Simulation summary

DFT (LDA) predicts that a 2D form of zirconium titanium tin sulfide ZrTiSn<sub>2</sub>S<sub>8</sub> has an enthalpy of mixing from the two-dimensional end members ZrSnS<sub>4</sub> and TiSnS<sub>4</sub> of the same structure type of 3.214 meV per atom.